Calculated properties

According to DFT (PBEsol), antipolar orthorhombic (Pbca) HfO2 with Ba on 6.25% of the cation sites and W on 6.25% of the cation sites (stress-free, one quasi-random Hf28Ba2W2O64 cell) (remark: not checked against measurements) has an energy relative to the polar o-phase (Pca2_1) of -11.4 meV per formula unit.
At the DFT (PBEsol) level, tetragonal (P42/nmc) Hf0.5Zr0.5O2 with C on 1.56% of the anion sites and compensating vacancies on 1.56% of the O sites (stress-free, one quasi-random Hf16Zr16CO62 cell) (remark: the same calculation in r2SCAN+rVV10 missed its lab check) shows an energy relative to the polar o-phase (Pca2_1) of 23.6 meV per formula unit.
According to r²SCAN+rVV10, antipolar orthorhombic (Pbca) Hf0.75Zr0.25O2 with Ge on 6.25% of the cation sites (stress-free, one quasi-random Hf23Zr7Ge2O64 cell) (remark: not checked against measurements) has an energy relative to the polar o-phase (Pca2_1) of 4.9 meV per formula unit.
At the DFT (PBEsol) level, tetragonal (P42/nmc) Hf0.5Zr0.5O2 with Al on 6.25% of the cation sites and Cl on 3.12% of the anion sites (stress-free, one quasi-random Hf15Zr15Al2O62Cl2 cell) (remark: the same calculation in r2SCAN+rVV10 missed its lab check) shows an energy relative to the polar o-phase (Pca2_1) of 27.8 meV per formula unit.